Simulation summary

Compound	Space group	Method	Mean Ag Bader volume [Å^3]	Mean Mg Bader volume [Å^3]	Mean F Bader volume [Å^3]
AgMgF3	R-3c	r²SCAN	17.7	4.4	12.5